Computed values

According to SevenNet-l3i5 (machine-learned potential), S$_4$ScY$_3$ in Pm$\bar{3}$m has an elastic Debye temperature of 320.4 K. According to DFT-PBEsol, Al$_2$Ga$_3$Ti$_3$ in Pmmm has an elastic Debye temperature of 499.9 K.